formula & case & functional & d$_{TS}$(C-O), breaking bond [angstrom] & ν‡ (magnitude of the imaginary frequency, fixed slab) [1/cm] & q$_{ads}$(TS), net Bader charge [e] & ΔZPE‡ (forward) [eV] \\
\hline
HCOOH(ads) → HCO(ads) + OH(ads) on Ni(111) & - & rev-vdW-DF2 & 1.74 & 285 & -0.62 & -0.07 \\
surface reaction CH$_3$C(O)$_2$CHC(CH$_3$)O(ads) → acac(ads) + O(ads) on Ru(10-15) & acac: acetylacetonate & rev-vdW-DF2 & 1.90 & 292 & -1.49 & -0.07 \\